r²SCAN gives a D019 Ni₃Sn(213̄0) slab (non-spin-polarized) a surface energy of 1.7 J/m2.
r²SCAN predicts that the (100) surface of Mg15NiSi16As32 in P2 has a surface energy of 1.0 J/m2.